a-Ru48Ta12N40, melt-and-quench method | DFT-PBEsol (remark: some light atoms bonded to each other; a learned potential made the glass) | min. Ta–Ta NN distance: 3.00 Å | minimum Ta–N pair distance r_min: 1.91 Å | minimum Ta–Ru pair distance r_min: 2.56 Å | min. N–N NN distance: 1.18 Å | minimum N–Ru pair distance r_min: 1.83 Å | min. Ru–Ru NN distance: 2.41 Å